{"compound": "VBiO₄", "space_group": "Ama2, no. 40", "method": "DFT (PBE)", "density [g/cm³]": 5.64, "energy above competing phases [meV/atom]": 75, "cohesive energy [eV/atom]": 5.30, "expt.": "VBiO4 (pucherite, Pbcn): density = 6.63 g/cm³ (calculated from unit cell, X-ray)"}
{"compound": "Gd2Mn2I", "space_group": "P63/mmc", "method": "DFT (PBE)", "density [g/cm³]": 7.57, "energy above competing phases [meV/atom]": 29, "cohesive energy [eV/atom]": 3.69, "states at Fermi level [per eV per atom]": 0.72}
{"compound": "BaNbO2N", "space_group": "P4mm", "method": "r2SCAN+rVV10", "density [g/cm³]": 6.37, "energy above competing phases [meV/atom]": 27, "cohesive energy [eV/atom]": 6.49}
{"compound": "TaOI2", "space_group": "C2/m", "method": "r2SCAN+rVV10", "density [g/cm³]": 7.07, "cohesive energy [eV/atom]": 4.97}
{"compound": "WPb₂CaO₆", "space_group": "R3, no. 146", "method": "r2SCAN meta-GGA", "density [g/cm³]": 8.44, "energy above competing phases [meV/atom]": 48, "cohesive energy [eV/atom]": 5.45}
{"compound": "Ga₂SeS", "space_group": "P6₃mc, no. 186", "method": "r2SCAN+rVV10", "density [g/cm³]": 4.51, "energy above competing phases [meV/atom]": 11, "cohesive energy [eV/atom]": 3.67}
{"compound": "TaMnBa₂O₆", "space_group": "I4/mmm, no. 139", "method": "DFT (PBE)", "density [g/cm³]": 7.31, "energy above competing phases [meV/atom]": 7, "cohesive energy [eV/atom]": 6.14}
{"compound": "Pt₂PbI₆", "space_group": "P1̄, no. 2", "method": "r2SCAN+rVV10", "density [g/cm³]": 6.83, "cohesive energy [eV/atom]": 2.93}